Computed values

With B2GP-PLYP-D3(BJ)//ωB97X-D3(BJ), we obtain for gaseous WCp2 (name: bis(cyclopentadienyl)tungsten) (remark: this method's mean absolute error is over its lab check's limit) an adiabatic electron affinity (AEA) of 0.56 eV.
Calculations on gaseous Y(OAc)2 (name: bis(acetato)yttrium) with ωB97M-V//ωB97X-D3(BJ) (remark: not checked against measurements) yield an adiabatic electron affinity (AEA) of 0.42 eV.